Calculated properties

With r2SCAN meta-GGA, we obtain for La2SbO2 (I4/mmm, tetragonal) a density of states within about 0.2 eV of the Fermi level of 0.168 states/eV per atom.